DFT results

| crystal | space group | system | method | remark | result |
|---|---|---|---|---|---|
| Mn₂CoAu intermetallic | P4/mmm, no. 123 | 197Au Mössbauer spectrum | DFT-r2SCAN | - | quadrupole splitting ΔE_Q of Au -2.31 mm/s; electric field gradient (EFG) V_zz at gold nuclei -21.7 ×10²¹ V/m²; electric field gradient asymmetry η at the gold nucleus 0.00 |
| Cu2PS4 | I-42m | - | DFT-r2SCAN | - | elastic constant C66 17.7 GPa |
| Ba₃NiRuIrO₉ | P3̄m1, no. 164 | - | r2SCAN+U | - | magnitude of the Ir quadrupole coupling constant 173 MHz; highest Ir NQR frequency 86.6 MHz |
| C₁₃H₁₃N₄O₇P | P1̄, no. 2 | - | r2SCAN+rVV10 | - | average C Bader charge 0.15 e; average H Bader charge 0.11 e |
| orthorhombic SiP2 | Pbam | - | r2SCAN+SOC | - | intrinsic S at T = 600 K (DOS scattering model) -724 μV/K |
| Ti₃Rh₂Au₃ intermetallic | P6̄2m, no. 189 | 197Au Mössbauer spectrum | DFT-r2SCAN | - | quadrupole splitting ΔE_Q of Au 2.14 mm/s; electric field gradient (EFG) V_zz at gold nuclei 19.6 ×10²¹ V/m²; electric field gradient asymmetry η at the gold nucleus 0.41 |
| Cr2Ni9Zn | P4/mmm | - | r2SCAN+SOC | - | orbital magnetic moment of chromium with spins along c 0.003 Bohr magnetons; orbital moment μ_L of Cr for spins parallel to the a axis 0.004 Bohr magnetons |
| monoclinic zirconium(IV) oxide | - | complex formed by a Ca substitutional on Zr and a N substitutional on O | PBE0 | Ca_Zr–N_O(+5) may not be converged | charge-state transition level (+3/+5) referenced to the VBM 0.91 eV |
| Sn₅Te₇ (tin telluride) | P3̄m1, no. 164 | - | r2SCAN+rVV10 | - | lowest bulk plasmon energy 15.48 eV; energy width ΔE of the hyperbolic window 0.00 eV |
| ZrCo₈Zn₃ intermetallic | P3m1, no. 156 | - | r2SCAN+SOC | - | orbital magnetic moment of zirconium with spins along c -0.019 Bohr magnetons; orbital moment μ_L of Zr for spins parallel to the a axis -0.017 Bohr magnetons |
| diindium trisulfide | R3̄c, no. 167 | Mn substitutional on In, growth conditions giving the lowest defect formation energy | r2SCAN with HSE06 band edges | - | formation energy at the VBM for charge state +4 0.56 eV; formation energy at the VBM for charge state +3 0.31 eV; formation energy at the VBM for charge state +2 0.26 eV; formation energy at the VBM for charge state +1 0.04 eV; formation energy at the VBM for charge state 0 0.91 eV |
| Ti₃Mn₂Ir intermetallic | P4/mmm, no. 123 | - | DFT-r2SCAN | - | bandwidth of spin-wave excitations 422 meV |